Calculated properties

r2SCAN run on TiSnSi (Fdd2) finished: density ρ = 6.17 g/cm³, ΔE vs. competing phases = 303 meV atom⁻¹, cohesive energy per atom = 4.43 eV/atom, DOS at EF = 0.35 per eV per atom